First-principles data

r²SCAN+D4 gives cubic Sc2Ti2O7 (space group Fd-3m, No. 227) a mean atomic volume of 10.6 Å3/atom.

HSE06+D3 gives orthorhombic ordered CdTe0.25S0.75 (space group Pmm2, No. 25) a mean atomic volume of 26.5 Å3/atom.